Within r2SCAN+rVV10, I-42d ZnGeP2(101) on I-42d CuAlSe2(101), fit 2 is found to have an interfacial dipole shift of -0.02 eV. tetragonal Ba2Nb5O9 (001) on a cubic Cu3NbSe4 (100) substrate was studied in r2SCAN+rVV10, where its interface dipole potential step ΔV equals -1.93 eV. TaN (11-20) [P-62m] on a TiO2 (100) [P42/mnm] substrate was studied in r2SCAN+rVV10, where its interface dipole potential step ΔV equals -0.44 eV. trigonal GaAsO4 (0001) on a trigonal Nd2O3 (0001) substrate was studied in r2SCAN+rVV10, where its interface dipole potential step ΔV equals 0.75 eV. rhombohedral InF3 (01-12) on a tetragonal MnF2 (101) substrate was studied in r2SCAN+rVV10, where its interface dipole potential step ΔV equals 0.44 eV. Within r2SCAN+rVV10, BiBrTe on arsenene is found to have a potential step due to the interface dipole of -0.033 eV. I41md NbP(001) on Fm-3m YN(100) was studied in r2SCAN+rVV10, where its interface dipole potential step ΔV equals 1.49 eV. Within r2SCAN+rVV10, hexagonal NbN (10-10) on a cubic Cu3NbSe4 (100) substrate is found to have an interface dipole potential step ΔV of -0.31 eV.